First-principles data

hydroxylated α-cristobalite SiO2(101) (single silanols, 4.9 OH/nm²), band of the bend of OH bonded to Si (mixed with the Si-O stretch of OH bonded to Si; motion of the slab's own bonds; 2 modes per cell) at the reacting site before the step O-H* + SiPh(OMe)3 → O-SiPh(OMe)2* + MeOH, simulation cell of 1.6 nm² by GGA-PBEsol (remark: not checked against measurements) => infrared intensity (per cell, field normal to the surface) 23 km/mol